Calculated properties

According to PET-OMat-S (machine-learned potential), Ge5Si7 [Cm] has a lowest optical phonon at the zone centre (negative if imaginary) of 65.22 cm⁻¹.
At the EAM (force field) level, Ni₂Ta [I4/mmm] (+2.25% biaxial strain in the (100) plane) shows a lowest optical phonon at the zone centre (negative if imaginary) of 156.3 cm⁻¹.
According to PET-MAD-S 1.6 (machine-learned potential), WNb₃Si₂ [C2] has a lowest optical phonon at the zone centre (negative if imaginary) of 106.9 cm⁻¹.
At the PET-OMat-S (machine-learned potential) level, Ni₂YP₂C [I4/mmm] shows a lowest optical phonon at the zone centre (negative if imaginary) of -78.57 cm⁻¹.
At the SevenNet-0 (machine-learned potential) level, TiSnGe2O8 [Cmmm] shows a lowest optical phonon at the zone centre (negative if imaginary) of 130.1 cm⁻¹.
At the r2SCAN meta-GGA level, wurtzite GaN (+2% biaxial strain in the (0001) plane, other dimensions held) shows a lowest optical phonon at the zone centre (negative if imaginary) of 144.3 cm⁻¹, a mean electronic relative permittivity of 5.609 and a long-wavelength refractive index (mean over directions) of 2.368. When unstrained GaN (wurtzite, P63mc) is measured, the electronic permittivity is 5.35 (high-frequency) and the refractive index is 2.29 (at 1240 nm).
According to DFT (PBE), Sr2HfSnO6 [C2/m] has a lowest optical phonon at the zone centre (negative if imaginary) of 69.82 cm⁻¹.
According to DFT (PBEsol), cubic BaCl₂ [Fm-3m] has a lowest optical phonon at the zone centre (negative if imaginary) of 131.1 cm⁻¹ and a mean electronic relative permittivity of 3.031.
According to PBE+D3(BJ), an atomically thin sheet of Al₄TeSe₂S (+4% uniaxial strain in its plane, at right angles to a shortest lattice vector) has a lowest optical phonon at the zone centre (negative if imaginary) of 57.88 cm⁻¹.
According to PET-OMat-S (machine-learned potential), Co₂Pd [P-3m1] has a lowest optical phonon at the zone centre (negative if imaginary) of 89.67 cm⁻¹.
At the PET-OMat-S (machine-learned potential) level, PdRb₂Br₄ [P4/mmm] shows a lowest optical phonon at the zone centre (negative if imaginary) of 44.26 cm⁻¹.
At the DFT (PBEsol) level, BaCO₃ [R3m] shows a lowest optical phonon at the zone centre (negative if imaginary) of 154.7 cm⁻¹.
At the SevenNet-l3i5 (machine-learned potential) level, VCo₂Li₃O₆ [C2/m] shows a lowest optical phonon at the zone centre (negative if imaginary) of 129.6 cm⁻¹.
At the PET-OMat-S (machine-learned potential) level, ZnCdSSe [P3m1] (-1% biaxial strain in the (0001) plane) shows a lowest optical phonon at the zone centre (negative if imaginary) of 46.59 cm⁻¹.
According to DFT (PBEsol), TiIn [P4/mmm] has a lowest optical phonon at the zone centre (negative if imaginary) of 172.6 cm⁻¹.
According to SevenNet-l3i5 (machine-learned potential), cubic perovskite TiBaO₃ has a lowest optical phonon at the zone centre (negative if imaginary) of -236.0 cm⁻¹.